Relaxed structures from a DFT study of Ru(CO)5 adsorbed on Ru(0001) precovered with 10.1 H per nm²

They can include metastable forms and reference structures, such as a clean host or a free molecule. Learned potentials proposed many of the starting structures, and made any amorphous part.

A slab (C5H16O5Ru101), relaxed in rev-vdW-DF2 with the first 50 atoms held:
127
Lattice="13.5531 0 0 -6.7765 11.7373 0 0 0 25" pbc="T T F"
Ru 0 1.565 6
Ru 2.711 1.565 6
Ru 5.421 1.565 6
Ru 8.132 1.565 6
Ru 10.842 1.565 6
Ru -1.355 3.912 6
Ru 1.355 3.912 6
Ru 4.066 3.912 6
Ru 6.777 3.912 6
Ru 9.487 3.912 6
Ru -2.711 6.26 6
Ru 0 6.26 6
Ru 2.711 6.26 6
Ru 5.421 6.26 6
Ru 8.132 6.26 6
Ru -4.066 8.607 6
Ru -1.355 8.607 6
Ru 1.355 8.607 6
Ru 4.066 8.607 6
Ru 6.776 8.607 6
Ru -5.421 10.955 6
Ru -2.711 10.955 6
Ru 0 10.955 6
Ru 2.711 10.955 6
Ru 5.421 10.955 6
Ru 1.355 0.782 8.138
Ru 4.066 0.782 8.138
Ru 6.777 0.782 8.138
Ru 9.487 0.782 8.138
Ru 12.198 0.782 8.138
Ru 0 3.13 8.138
Ru 2.711 3.13 8.138
Ru 5.421 3.13 8.138
Ru 8.132 3.13 8.138
Ru 10.843 3.13 8.138
Ru -1.355 5.477 8.138
Ru 1.355 5.477 8.138
Ru 4.066 5.477 8.138
Ru 6.777 5.477 8.138
Ru 9.487 5.477 8.138
Ru -2.711 7.825 8.138
Ru 0 7.825 8.138
Ru 2.711 7.825 8.138
Ru 5.421 7.825 8.138
Ru 8.132 7.825 8.138
Ru -4.066 10.172 8.138
Ru -1.355 10.172 8.138
Ru 1.355 10.172 8.138
Ru 4.066 10.172 8.138
Ru 6.777 10.172 8.138
Ru 5.425 1.566 10.244
Ru 8.133 1.573 10.236
Ru 4.065 3.925 10.232
Ru 6.776 3.908 10.241
Ru -1.356 8.604 10.246
Ru 0.011 10.95 10.249
Ru -0.001 1.559 10.272
Ru 2.718 1.567 10.266
Ru 10.854 1.562 10.268
Ru -1.346 3.909 10.273
Ru 1.361 3.907 10.265
Ru 9.474 3.898 10.275
Ru -2.708 6.257 10.257
Ru 0 6.252 10.272
Ru 2.717 6.262 10.267
Ru 5.423 6.257 10.252
Ru 8.137 6.253 10.275
Ru -4.067 8.609 10.256
Ru 1.354 8.61 10.258
Ru 4.076 8.609 10.276
Ru 6.784 8.604 10.26
Ru -5.416 10.949 10.261
Ru 5.427 10.948 10.264
Ru -2.705 10.954 10.266
Ru 2.713 10.963 10.274
Ru 4.045 0.804 12.342
Ru 9.51 5.495 12.346
Ru 0.026 7.816 12.348
Ru 9.55 0.749 12.418
Ru 1.385 0.79 12.39
Ru 6.761 0.783 12.445
Ru 12.227 0.774 12.351
Ru 0.011 3.135 12.391
Ru 2.738 3.12 12.353
Ru 5.419 3.091 12.414
Ru 10.861 3.171 12.375
Ru -1.351 5.476 12.355
Ru 1.355 5.485 12.387
Ru 4.069 5.454 12.379
Ru 6.782 5.494 12.377
Ru -2.688 7.814 12.379
Ru 2.703 7.83 12.351
Ru 5.427 7.812 12.383
Ru 8.136 7.821 12.389
Ru 1.366 10.13 12.358
Ru -4.032 10.181 12.383
Ru -1.353 10.153 12.402
Ru 4.05 10.16 12.379
Ru 6.779 10.177 12.386
Ru 8.182 3.091 12.459
H 2.732 0.01 13.443
H -1.28 2.31 13.391
H 1.386 2.348 13.421
H 5.408 4.647 13.42
H -0.014 4.677 13.437
H 2.73 4.689 13.422
H 8.087 4.682 13.391
H -4.038 7.05 13.424
H 6.786 7.034 13.435
H -1.365 7.054 13.422
H 1.357 7.084 13.439
H 4.074 7.055 13.409
H 5.461 9.347 13.4
H -5.41 9.389 13.412
H 6.773 11.711 13.433
H -2.676 9.393 13.458
C -0.108 10.922 13.779
C 6.084 2.071 13.957
C 9.286 2.708 14.179
C 2.908 11.623 14.231
O 10.281 3.326 14.561
O 3.559 10.69 14.654
Ru 8.242 1.159 14.758
O 0.16 10.934 14.979
O 6.24 2.061 15.172
C 8.967 1.221 16.522
O 9.465 1.269 17.557

A slab (C5H16O5Ru101), relaxed in rev-vdW-DF2 with the first 50 atoms held:
127
Lattice="13.5531 0 0 -6.7765 11.7373 0 0 0 25" pbc="T T F"
Ru 0 1.565 6
Ru 2.711 1.565 6
Ru 5.421 1.565 6
Ru 8.132 1.565 6
Ru 10.842 1.565 6
Ru -1.355 3.912 6
Ru 1.355 3.912 6
Ru 4.066 3.912 6
Ru 6.777 3.912 6
Ru 9.487 3.912 6
Ru -2.711 6.26 6
Ru 0 6.26 6
Ru 2.711 6.26 6
Ru 5.421 6.26 6
Ru 8.132 6.26 6
Ru -4.066 8.607 6
Ru -1.355 8.607 6
Ru 1.355 8.607 6
Ru 4.066 8.607 6
Ru 6.776 8.607 6
Ru -5.421 10.955 6
Ru -2.711 10.955 6
Ru 0 10.955 6
Ru 2.711 10.955 6
Ru 5.421 10.955 6
Ru 1.355 0.782 8.138
Ru 4.066 0.782 8.138
Ru 6.777 0.782 8.138
Ru 9.487 0.782 8.138
Ru 12.198 0.782 8.138
Ru 0 3.13 8.138
Ru 2.711 3.13 8.138
Ru 5.421 3.13 8.138
Ru 8.132 3.13 8.138
Ru 10.843 3.13 8.138
Ru -1.355 5.477 8.138
Ru 1.355 5.477 8.138
Ru 4.066 5.477 8.138
Ru 6.777 5.477 8.138
Ru 9.487 5.477 8.138
Ru -2.711 7.825 8.138
Ru 0 7.825 8.138
Ru 2.711 7.825 8.138
Ru 5.421 7.825 8.138
Ru 8.132 7.825 8.138
Ru -4.066 10.172 8.138
Ru -1.355 10.172 8.138
Ru 1.355 10.172 8.138
Ru 4.066 10.172 8.138
Ru 6.777 10.172 8.138
Ru 4.079 8.599 10.243
Ru 2.71 10.954 10.235
Ru 5.433 10.952 10.25
Ru 0.007 1.56 10.256
Ru 2.715 1.568 10.268
Ru 5.427 1.562 10.275
Ru 8.145 1.563 10.267
Ru 10.824 1.55 10.264
Ru -1.358 3.912 10.267
Ru 1.355 3.916 10.263
Ru 4.065 3.91 10.271
Ru 6.788 3.911 10.283
Ru 9.49 3.915 10.256
Ru -2.71 6.261 10.259
Ru 0.001 6.259 10.252
Ru 2.714 6.26 10.253
Ru 5.421 6.259 10.261
Ru 8.133 6.264 10.266
Ru -4.063 8.605 10.255
Ru -1.357 8.605 10.259
Ru 1.356 8.617 10.271
Ru 6.775 8.609 10.257
Ru -5.423 10.955 10.257
Ru -2.709 10.954 10.264
Ru 0.006 10.954 10.265
Ru 10.864 3.115 12.332
Ru 1.359 0.788 12.352
Ru 4.07 0.784 12.392
Ru 6.792 0.785 12.361
Ru 12.206 0.865 12.358
Ru -0.009 3.109 12.357
Ru 2.709 3.128 12.391
Ru 5.417 3.135 12.393
Ru 8.132 3.135 12.357
Ru -1.356 5.463 12.383
Ru 1.379 5.496 12.387
Ru 4.065 5.465 12.352
Ru 6.765 5.494 12.396
Ru 9.481 5.466 12.391
Ru -2.729 7.837 12.386
Ru 0.014 7.832 12.375
Ru 2.704 7.812 12.38
Ru 5.415 7.823 12.414
Ru 8.106 7.87 12.361
Ru -4.101 10.169 12.362
Ru -1.353 10.186 12.377
Ru 1.379 10.216 12.38
Ru 4.047 10.188 12.402
Ru 6.826 10.168 12.397
Ru 9.482 0.8 12.477
H 1.315 2.328 13.43
H 4.062 2.345 13.436
H 6.782 2.337 13.419
H -2.709 4.691 13.421
H -0.006 4.69 13.404
H 2.7 4.712 13.433
H 5.421 4.715 13.434
H 8.145 4.714 13.43
H -1.361 7.048 13.401
H -4.071 7.059 13.406
H -2.728 9.384 13.414
H -0.007 9.371 13.368
H -4.098 11.717 13.42
H -1.342 11.727 13.424
H 1.355 7.065 13.459
H 6.76 7.088 13.461
C 5.506 11.034 13.674
C 4.026 8.55 13.777
C 9.523 1.199 14.486
Ru 3.094 10.942 14.846
O 5.3 11.198 14.894
O 3.879 8.711 14.987
O 9.388 2.149 15.185
C 1.288 10.631 15.191
O 0.24 10.497 15.67
C 3.236 11.257 16.743
O 3.317 11.495 17.861

A slab (H16Ru100), relaxed in rev-vdW-DF2 with the first 50 atoms held:
116
Lattice="13.5531 0 0 -6.7765 11.7373 0 0 0 25" pbc="T T F"
Ru 0 1.565 6
Ru 2.711 1.565 6
Ru 5.421 1.565 6
Ru 8.132 1.565 6
Ru 10.842 1.565 6
Ru -1.355 3.912 6
Ru 1.355 3.912 6
Ru 4.066 3.912 6
Ru 6.777 3.912 6
Ru 9.487 3.912 6
Ru -2.711 6.26 6
Ru 0 6.26 6
Ru 2.711 6.26 6
Ru 5.421 6.26 6
Ru 8.132 6.26 6
Ru -4.066 8.607 6
Ru -1.355 8.607 6
Ru 1.355 8.607 6
Ru 4.066 8.607 6
Ru 6.776 8.607 6
Ru -5.421 10.955 6
Ru -2.711 10.955 6
Ru 0 10.955 6
Ru 2.711 10.955 6
Ru 5.421 10.955 6
Ru 1.355 0.782 8.138
Ru 4.066 0.782 8.138
Ru 6.777 0.782 8.138
Ru 9.487 0.782 8.138
Ru 12.198 0.782 8.138
Ru 0 3.13 8.138
Ru 2.711 3.13 8.138
Ru 5.421 3.13 8.138
Ru 8.132 3.13 8.138
Ru 10.843 3.13 8.138
Ru -1.355 5.477 8.138
Ru 1.355 5.477 8.138
Ru 4.066 5.477 8.138
Ru 6.777 5.477 8.138
Ru 9.487 5.477 8.138
Ru -2.711 7.825 8.138
Ru 0 7.825 8.138
Ru 2.711 7.825 8.138
Ru 5.421 7.825 8.138
Ru 8.132 7.825 8.138
Ru -4.066 10.172 8.138
Ru -1.355 10.172 8.138
Ru 1.355 10.172 8.138
Ru 4.066 10.172 8.138
Ru 6.777 10.172 8.138
Ru 0 1.564 10.268
Ru 2.713 1.561 10.263
Ru 5.43 1.561 10.251
Ru 8.132 1.557 10.261
Ru 10.84 1.568 10.265
Ru -1.355 3.912 10.265
Ru 1.358 3.912 10.27
Ru 4.071 3.911 10.263
Ru 6.779 3.908 10.271
Ru 9.482 3.912 10.255
Ru -2.709 6.261 10.258
Ru -0.002 6.26 10.272
Ru 2.711 6.258 10.269
Ru 5.425 6.257 10.266
Ru 8.135 6.258 10.269
Ru -4.067 8.608 10.262
Ru -1.356 8.611 10.261
Ru 1.355 8.608 10.259
Ru 4.068 8.609 10.264
Ru 6.779 8.606 10.262
Ru -5.419 10.955 10.264
Ru -2.706 10.954 10.271
Ru 0.006 10.959 10.261
Ru 2.706 10.957 10.261
Ru 5.42 10.953 10.265
Ru 4.098 0.805 12.343
Ru 6.775 0.782 12.323
Ru 9.487 0.774 12.324
Ru 5.418 3.091 12.342
Ru 8.147 3.1 12.342
Ru 10.821 3.131 12.34
Ru -1.32 10.189 12.345
Ru 1.355 10.178 12.323
Ru 4.03 10.192 12.346
Ru 1.376 0.797 12.391
Ru 12.162 0.778 12.364
Ru -0.019 3.139 12.393
Ru 2.732 3.117 12.364
Ru 9.513 5.444 12.365
Ru -1.37 5.461 12.365
Ru 1.355 5.481 12.392
Ru 4.064 5.451 12.392
Ru 6.785 5.456 12.397
Ru -2.693 7.814 12.388
Ru 5.403 7.835 12.392
Ru 8.128 7.826 12.389
Ru 0.017 7.856 12.362
Ru 2.699 7.854 12.362
Ru -4.043 10.18 12.394
Ru 6.757 10.185 12.392
H 2.741 0.009 13.421
H 1.367 2.339 13.426
H 12.146 2.341 13.422
H -0.021 4.689 13.437
H 2.727 4.683 13.435
H 5.432 4.665 13.421
H 8.155 4.654 13.422
H -4.051 7.032 13.409
H 6.772 7.041 13.419
H -1.373 7.058 13.421
H 1.354 7.098 13.431
H 4.064 7.062 13.414
H -5.422 9.396 13.417
H -2.687 9.399 13.416
H 5.395 9.406 13.422
H 6.758 11.733 13.415
